Calculations on RhZn2Ga (No. 11) (-1% isotropic strain within the (001) plane) with r²SCAN yield a DOS within ~0.2 eV of EF of 0.361 states/eV per atom, a strain-induced change in total energy of 2.365 meV/atom and a mean in-plane stress (negative in compression) of -2.541 GPa.